Calculated properties

DFT (r2SCAN) run on chalcopyrite AgAlS2 (I-42d), at 0.5 GPa finished: lowest optical phonon at the zone centre (negative if imaginary) = 36.12 cm⁻¹, mean electronic relative permittivity = 5.276, long-wavelength refractive index (mean over directions) = 2.297, birefringence (extraordinary less ordinary index) = -0.077; vs lab value: AgAlS2 (chalcopyrite, I-42d) at ambient pressure: refractive index 2.3
MACE-MPA-0 (machine-learned potential) run on yttrium zirconium phosphide (YZrP2) (P4/mmm, tetragonal) finished: lowest optical phonon at the zone centre (negative if imaginary) = 100.7 cm⁻¹
DFT (r2SCAN) run on Al4BNPAs3 (Cm, monoclinic) finished: lowest optical phonon at the zone centre (negative if imaginary) = -616.8 cm⁻¹
PET-MAD-S 1.6 (machine-learned potential) run on Li2MgGeTe4 (I-4, tetragonal) finished: lowest optical phonon at the zone centre (negative if imaginary) = 41.08 cm⁻¹